Simulation summary

Within r²SCAN+D3(BJ), TaSe2 (R-3m) (+2.4% uniaxial strain along [1-100]) is found to have a density of states within about 0.2 eV of the Fermi level of 0.561 states/eV per atom, a mean Fermi velocity of 4.888 10⁵ m/s, an energy relative to the unstrained cell of 4.832 meV/atom and a uniaxial stress, positive in tension of 2.818 GPa. AgZn5 intermetallic (F-43m, cubic) was studied in LAK (remark: doubtful: it includes the strain energy of another functional's geometry), where its energy relative to the P-62m structure equals 48.98 meV/atom.